We ran PBEsol on a (1 0 0) slab of TlCuF3 (I4/mcm) (t_film = 5.9 Å) and found that its E_surf is 0.3 J/m².

We ran HSE06 on the (100) surface of Sr3As2 (Immm) (13.7 Å film) (remark: doubtful: it includes the strain energy of another functional's geometry) and found that its E_surf is 0.8 J/m².